First-principles data

| crystal | method | remark | reaction enthalpy at 298 K [kJ/mol] |
|---|---|---|---|
| gas-phase reaction AlCl3 → AlCl2 + Cl | ωB97M(2)//PBE0-D3(BJ) | not checked against measurements | 479.1 |